La2ScPt4Al3 (P-4m2, no. 115)
functional: r²SCAN
states at the Fermi level: 0.64 per eV per atom

CrNi9In2 (P4/mmm, no. 123)
functional: r²SCAN
shear modulus: 81.2 GPa
Young's modulus: 212 GPa
Poisson ratio: 0.30
density: 9.31 g/cm³
hydrostatic bulk modulus: 180 GPa
universal anisotropy index: 0.83

K2PbHgO4 (P2/m, no. 10)
functional: r²SCAN
hole mass (along b): 0.80 m_e
hole mass (at 11° from [101]): 3.2 m_e
hole mass (at 8° from [10−1]): 12 m_e

LiInTeSe (I212121)
functional: r2SCAN+rVV10
quadrupole coupling size (In): 37.3 MHz
highest NQR line (In): 6.18 MHz
field gradient Vzz (Te): -37.1 ×10²¹ V/m²
field gradient's asymmetry (Te): 0.63
field gradient Vzz (Se): -23.3 ×10²¹ V/m²
field gradient's asymmetry (Se): 0.65